DFT results

HSE06 on r²SCAN geometries run on low-density amorphous InGaZnO4 (5.24 g/cm³), In atom (bonded to 5 O; 3.56 Å from the defect) at interstitial H (charge -1; as H on metal; nearest metals Zn at 1.6 Å, Zn at 1.7 Å, Ga at 3.0 Å, In at 3.1 Å and Zn at 3.1 Å) (remark: such values missed their lab check, which had only other elements; a learned potential made the glass; usually not the lowest form at this charge; includes a lasting rearrangement of the glass) finished: ¹¹⁵In C_Q = 226 MHz